First-principles data

When tialite (aluminum titanate) (under uniaxial strain of -1.2% in the [010] direction) is calculated with r2SCAN, the longest distance from O to its first shell of neighbours is 2.141 Å and the mean transverse strain is 0.275 %.

When HfSnO4 [No. 65] (-2.25% equibiaxial strain in (100)) is calculated with r2SCAN (remark: doubtful: two programs disagree under PBEsol), the longest distance from O to its first shell of neighbours is 2.075 Å.

We ran r2SCAN on brookite titanium dioxide [No. 61] (under uniaxial strain of +0.8% in the [001] direction) and found that its longest distance from O to its first shell of neighbours is 2.073 Å and its mean transverse strain is -0.227 %.

When Na3LiSr2O4 [No. 8] (-2% equibiaxial strain in (100)) is calculated with r2SCAN, the longest distance from O to its first shell of neighbours is 2.635 Å and the strain normal to the (100) plane is 1.801 %.

When CaO2 [Immm] (-2.25% biaxial strain in the (100) plane) is calculated with r2SCAN, the longest distance from O to its first shell of neighbours is 1.504 Å and the strain normal to the (100) plane is 2.041 %.

We ran r2SCAN on Bi2Si2O7 [C2/m] (at 3 GPa) and found that its longest distance from O to its first shell of neighbours is 1.643 Å and its change in volume is -3.235 %.

We ran r2SCAN on fergusonite lanthanum niobate (-2% equibiaxial strain in (010)) and found that its longest distance from O to its first shell of neighbours is 1.902 Å and its strain normal to the (010) plane is 1.777 %.

We ran r2SCAN on silica (SiO2) [No. 5] (under uniaxial strain of -1.5% in the [100] direction) and found that its longest distance from O to its first shell of neighbours is 1.635 Å and its mean transverse strain is 0.505 %.

When Ru2CuPtO8 [No. 71] (-1.5% equibiaxial strain in (100)) is calculated with r2SCAN, the longest distance from O to its first shell of neighbours is 2.025 Å and the strain normal to the (100) plane is 1.289 %.

When CN2OS2 [No. 19] (at 2 gigapascals) is calculated with r²SCAN+D3(BJ), the longest distance from O to its first shell of neighbours is 1.466 Å and the change in volume is -11.74 %.

We ran PBEsol on strontium peroxide (SrO2) [No. 15] (at 5 gigapascals) and found that its longest distance from O to its first shell of neighbours is 1.480 Å and its change in volume is -12.10 %.

We ran r2SCAN on sodium zinc arsenate (NaZnAsO4) [No. 82] (under uniaxial strain of +1% in the [100] direction) (remark: doubtful: two programs disagree under PBEsol) and found that its longest distance from O to its first shell of neighbours is 1.694 Å.

When LaLu3O6 [Pmn21] (-1% biaxial strain in the (100) plane) is calculated with r2SCAN, the longest distance from O to its first shell of neighbours is 2.931 Å and the strain normal to the (100) plane is 0.635 %.

When Mg3ZnO4 [No. 12] (+1.5% equibiaxial strain in (100)) is calculated with r2SCAN, the longest distance from O to its first shell of neighbours is 2.152 Å and the strain normal to the (100) plane is -0.676 %.

We ran r2SCAN on Ba2SrCu3O6 [No. 12] (+1.6% equibiaxial strain in (100)) and found that its longest distance from O to its first shell of neighbours is 2.000 Å and its strain normal to the (100) plane is -1.146 %.

When Sn3Pb5O12 [No. 1] (-0.5% equibiaxial strain in (001)) is calculated with r2SCAN, the longest distance from O to its first shell of neighbours is 2.365 Å and the strain normal to the (001) plane is 0.422 %.